Simulation summary

According to r²SCAN on r²SCAN+rVV10 geometries, the (11-20) 180° domain wall in wurtzite Al0.833Gd0.167N ((11-20) armchair IDB, one 240-site random-alloy cell) (remark: not checked against measurements; the path didn't fully converge) has a mean E_b for domain wall motion by one step, wall kept flat of 244 mJ/m². At the r²SCAN+rVV10 level, the (11-20) 180° domain wall in wurtzite Al0.833Lu0.167N ((11-20) armchair IDB, one 240-site random-alloy cell) (remark: not checked against measurements; the path didn't fully converge) shows a mean E_b for domain wall motion by one step, wall kept flat of 253 mJ/m².